Simulation summary

Compound & Space group & Method & Density of states within about 0.2 eV of the Fermi level [states/eV per atom] & Mean Fermi velocity [10⁵ m/s] & Spin polarisation near the Fermi level [%] & Largest spin moment on one atom [μB] \\
\hline
CuNi & C2/m & PBE & 1.079 & 2.367 & -39.88 & 0.195 \\
Co2NiSi & Fm-3m & LDA & 1.414 & 1.687 & -55.41 & 0.533 \\